DFT results

amorphous Ga-Zn-O with Ga:Zn = 1:5, O atom (bonded to 1 Ga and 2 Zn at 1.80 to 1.91 Å), melt-quench model no. 1, without defects by r2SCAN (remark: such values missed their lab check; a learned potential made the glass; the sign means little, as η is near 1) -> electric quadrupole coupling constant C_Q of the O-17 nucleus -2.50 MHz, EFG asymmetry parameter η 0.91
low-density a-InGaZnO4 (ρ = 5.53 g/cm³), O atom (bonded to 1 In, 1 Ga and 1 Zn; to 1 In, 1 Ga and 2 Zn without the defect; 3.99 Å from the defect) at interstitial H (charge +1; as a hydroxyl; nearest metals In at 2.6 Å, Ga at 2.6 Å, In at 3.0 Å, Ga at 3.0 Å and Zn at 3.5 Å) by LAK on r2SCAN geometries (remark: such values missed their lab check; a learned potential made the glass; includes a lasting rearrangement of the glass) -> electric quadrupole coupling constant C_Q of the O-17 nucleus 2.74 MHz
amorphous Ga-Zn oxide (Ga:Zn = 1:2), O atom (bonded to 2 Ga and 1 Zn; to 2 Ga and 2 Zn without the defect; 2.26 Å from the defect) at an O vacancy holding two H (charge +2; as one H on metal and a hydroxyl; the missing O was bonded to 1 Ga and 3 Zn; nearest metals Ga at 1.9 Å, Zn at 1.9 Å, Zn at 2.1 Å, Zn at 2.8 Å and Zn at 3.3 Å) by r2SCAN (remark: such values missed their lab check; a learned potential made the glass; the sign means little, as η is near 1) -> electric quadrupole coupling constant C_Q of the O-17 nucleus 3.65 MHz, EFG asymmetry parameter η 0.93
amorphous phase of In-Ga-Zn-O with 5:1:6 cation stoichiometry, O atom (bonded to 1 In, 1 Ga and 1 Zn; 3.28 Å from the defect) at an O vacancy holding one H (charge +1; as H on metal; the missing O was bonded to 2 In and 2 Zn; nearest metals Zn at 2.0 Å, In at 2.2 Å, Zn at 2.2 Å, In at 2.3 Å and Ga at 3.7 Å) by r2SCAN (remark: such values missed their lab check; a learned potential made the glass) -> electric quadrupole coupling constant C_Q of the O-17 nucleus 6.20 MHz, EFG asymmetry parameter η 0.53
amorphous In-Zn-O with In:Zn = 1:5, O atom (bonded to 1 In and 3 Zn; 3.89 Å from the defect) at interstitial H (charge -1; as a hydroxyl; nearest metals Zn at 2.4 Å, Zn at 2.4 Å, Zn at 2.6 Å, Zn at 2.8 Å and Zn at 2.9 Å) by r2SCAN (remark: such values missed their lab check; a learned potential made the glass; it may ionize in a larger cell; metals trap two of the electrons, and in HSE06 such forms are almost never as stable as charge +1; includes a lasting rearrangement of the glass) -> electric quadrupole coupling constant C_Q of the O-17 nucleus 5.57 MHz, EFG asymmetry parameter η 0.12
amorphous In-Ga-Zn oxide (In:Ga:Zn = 1:1:4), O atom (bonded to 1 In and 3 Zn; 3.19 Å from the defect) at an O vacancy (charge 0; the missing O was bonded to 1 In, 1 Ga and 2 Zn; nearest metals Ga at 1.6 Å, Zn at 1.7 Å, In at 2.4 Å, Zn at 2.6 Å and Zn at 3.3 Å) by HSE06 on r2SCAN geometries (remark: such values missed their lab check; a learned potential made the glass) -> electric quadrupole coupling constant C_Q of the O-17 nucleus 3.05 MHz
amorphous phase of In-Ga-Zn-O with 3:1:2 cation stoichiometry, O atom (bonded to 1 In, 1 Ga and 1 Zn at 1.86 to 2.16 Å), melt-quench model no. 3, without defects by LAK on r2SCAN geometries (remark: such values missed their lab check; a learned potential made the glass) -> electric quadrupole coupling constant C_Q of the O-17 nucleus 2.56 MHz
amorphous phase of In-Ga-Zn-O with 1:3:6 cation stoichiometry, O atom (bonded to 3 Zn; 3.92 Å from the defect) at interstitial H (charge +1; as a hydroxyl; nearest metals Ga at 2.4 Å, Zn at 2.6 Å, Zn at 2.7 Å, Zn at 2.8 Å and Ga at 3.2 Å) by LAK on r2SCAN geometries (remark: such values missed their lab check; a learned potential made the glass) -> electric quadrupole coupling constant C_Q of the O-17 nucleus 4.55 MHz
amorphous In-Ga-Zn oxide (In:Ga:Zn = 1:2:1), O atom (bonded to 2 In and 1 Ga at 1.84 to 2.26 Å), defect-free, quenched sample 2 by LAK on r2SCAN geometries (remark: such values missed their lab check; a learned potential made the glass; the sign means little, as η is near 1) -> electric quadrupole coupling constant C_Q of the O-17 nucleus -3.70 MHz
amorphous In-Ga-O with In:Ga = 1:5, O atom (bonded to 4 Ga; 2.63 Å from the defect) at interstitial H (charge +1; as a hydroxyl; nearest metals Ga at 2.4 Å, Ga at 2.5 Å, In at 2.7 Å, Ga at 2.8 Å and Ga at 3.0 Å) by r2SCAN (remark: such values missed their lab check; a learned potential made the glass) -> electric quadrupole coupling constant C_Q of the O-17 nucleus -2.71 MHz, EFG asymmetry parameter η 0.60
amorphous In-Ga-Zn oxide (In:Ga:Zn = 2:3:1), O atom (bonded to 2 Ga and 1 Zn; 2.45 Å from the defect) at an O vacancy holding two H (charge +2; as one H on metal and a hydroxyl; the missing O was bonded to 1 In and 2 Ga; nearest metals Ga at 2.0 Å, In at 2.0 Å, Ga at 2.5 Å, Zn at 3.5 Å and Ga at 3.5 Å) by HSE06 on r2SCAN geometries (remark: such values missed their lab check; a learned potential made the glass) -> electric quadrupole coupling constant C_Q of the O-17 nucleus 5.38 MHz
amorphous In-Zn-O with In:Zn = 1:3, O atom (bonded to 2 In and 2 Zn; 3.81 Å from the defect) at an O vacancy (charge 0; the missing O was bonded to 2 In and 2 Zn; nearest metals Zn at 1.6 Å, In at 2.0 Å, Zn at 2.2 Å, In at 2.6 Å and Zn at 2.7 Å) by HSE06 on r2SCAN geometries (remark: such values missed their lab check; a learned potential made the glass; it may ionize in a larger cell) -> electric quadrupole coupling constant C_Q of the O-17 nucleus 2.20 MHz
amorphous In-Ga oxide (In:Ga = 3:1), O atom (bonded to 3 In; to 4 In without the defect; 3.55 Å from the defect) at interstitial H (charge -1; as a hydroxyl; nearest metals In at 2.6 Å, In at 2.7 Å, In at 2.8 Å, In at 2.9 Å and In at 3.1 Å) by r2SCAN (remark: such values missed their lab check; a learned potential made the glass; it may ionize in a larger cell; metals trap two of the electrons, and in HSE06 such forms are almost never as stable as charge +1) -> electric quadrupole coupling constant C_Q of the O-17 nucleus 4.67 MHz, EFG asymmetry parameter η 0.65
amorphous phase of In-Ga-Zn-O with 10:1:1 cation stoichiometry, O atom (bonded to 3 In and 1 Ga at 1.97 to 2.20 Å), melt-quench model no. 3, without defects by r2SCAN (remark: such values missed their lab check; a learned potential made the glass; the sign means little, as η is near 1) -> electric quadrupole coupling constant C_Q of the O-17 nucleus -1.49 MHz, EFG asymmetry parameter η 0.91
amorphous In-Ga-O with In:Ga = 1:1, O atom (bonded to 3 In and 1 Ga; to 2 In and 1 Ga without the defect; 3.51 Å from the defect) at interstitial H (charge +1; as a hydroxyl; nearest metals Ga at 2.4 Å, In at 2.7 Å, Ga at 2.8 Å, In at 2.9 Å and In at 3.1 Å) by LAK on r2SCAN geometries (remark: such values missed their lab check; a learned potential made the glass; includes a lasting rearrangement of the glass) -> electric quadrupole coupling constant C_Q of the O-17 nucleus 2.47 MHz
amorphous In-Zn-O with In:Zn = 1:1, O atom (bonded to 4 In at 2.16 to 2.31 Å), melt-quench model no. 3, without defects by r2SCAN with semicore states (remark: such values missed their lab check; a learned potential made the glass) -> electric quadrupole coupling constant C_Q of the O-17 nucleus 1.58 MHz
amorphous In-Ga-O with In:Ga = 1:2, O atom (bonded to 2 In and 1 Ga; 2.77 Å from the defect) at interstitial H (charge +1; as a hydroxyl; nearest metals Ga at 2.3 Å, In at 2.5 Å, In at 2.5 Å, Ga at 2.7 Å and Ga at 2.9 Å) by r2SCAN (remark: such values missed their lab check; a learned potential made the glass) -> electric quadrupole coupling constant C_Q of the O-17 nucleus 5.88 MHz, EFG asymmetry parameter η 0.35
amorphous phase of In-Ga-Zn-O with 2:2:1 cation stoichiometry, O atom (bonded to 1 In and 2 Zn; 3.23 Å from the defect) at interstitial H (charge -1; as a hydroxyl; nearest metals Zn at 2.4 Å, Zn at 2.5 Å, In at 2.8 Å, In at 2.9 Å and In at 2.9 Å) by LAK on r2SCAN geometries (remark: such values missed their lab check; a learned potential made the glass; metals trap two of the electrons, and in HSE06 such forms are almost never as stable as charge +1; includes a lasting rearrangement of the glass) -> electric quadrupole coupling constant C_Q of the O-17 nucleus 4.50 MHz
amorphous In-Zn-O with In:Zn = 2:1, O atom (bonded to 3 In and 1 Zn at 1.98 to 2.34 Å), melt-quench model no. 2, without defects by r2SCAN (remark: such values missed their lab check; a learned potential made the glass) -> electric quadrupole coupling constant C_Q of the O-17 nucleus -1.77 MHz, EFG asymmetry parameter η 0.15
am-In2O3, O atom (bonded to 3 In; 2.49 Å from the defect) at interstitial H (charge -1; as a hydroxyl; nearest metals In at 2.5 Å, In at 2.5 Å, In at 2.6 Å, In at 2.8 Å and In at 2.8 Å) by r2SCAN (remark: such values missed their lab check; a learned potential made the glass; it may ionize in a larger cell; metals trap two of the electrons, and in HSE06 such forms are almost never as stable as charge +1; includes a lasting rearrangement of the glass) -> electric quadrupole coupling constant C_Q of the O-17 nucleus 3.68 MHz, EFG asymmetry parameter η 0.28
amorphous phase of In-Ga-Zn-O with 4:2:3 cation stoichiometry, O atom (bonded to 3 Zn; to 1 Ga and 3 Zn without the defect; 3.91 Å from the defect) at interstitial H (charge -1; as a hydroxyl; nearest metals Zn at 2.4 Å, Zn at 2.6 Å, Ga at 2.7 Å, In at 2.8 Å and In at 2.8 Å) by LAK on r2SCAN geometries (remark: such values missed their lab check; a learned potential made the glass; metals trap two of the electrons, and in HSE06 such forms are almost never as stable as charge +1) -> electric quadrupole coupling constant C_Q of the O-17 nucleus 3.88 MHz